Calculated properties

| crystal | space group | case | theory | remark | result |
|---|---|---|---|---|---|
| product complex of the gas-phase silylation Rh(C2H4)2Cp + SiH4 → Rh(C2H4)2(SiH3) + CpH | - | singlet state | r2SCAN-D4//ωB97X-D3(BJ) | not checked against measurements | enthalpy change from the free reactants at 298 K -1.8 kJ mol⁻¹ |
| monoclinic HfO2 | P21/c | interstitial B, charge -2, spin 1/2, about C1 symmetry, nucleus: B with 1 O at 1.48 Å and 5 Hf at 2.26 to 2.83 Å, part of the defect and with the most spin | hybrid DFT (HSE06) | this charge is never the stable one; in a test radical the isotropic part was over 25% off the all-electron value | a_iso(¹¹B) 22.9 MHz; dipolar hyperfine coupling T of ¹¹B (A∥ = a_iso + 2T) 27.4 MHz |
| alpha-quartz SiO2 | P3221 | interstitial H, net spin 1 μB at charge 0 and 0 μB at charge -1 | hybrid DFT (HSE06) | one charge is never the lowest (negative U); such values missed their lab check | reorganization energy in charge state 0, from the optimized geometry of charge state -1 2.57 eV; reorganization energy in charge state -1, from the optimized geometry of charge state 0 2.70 eV |
| gaseous Ge(CH2SiMe3)Cl3⁺ | - | doublet, cation of: trichloro(trimethylsilylmethyl)germane | ωB97X-D3(BJ) | - | Ge(center)–C(ligand) distance 1.949 Å; length of the shortest bond between central Ge and ligand Cl 2.094 Å; maximum Ge–Cl distance (central atom to ligand) 2.139 Å; smallest ∠(C–Ge–Cl) 105 deg; widest C–Ge–Cl angle 113 deg; min ∠Cl-Ge-Cl 108 deg |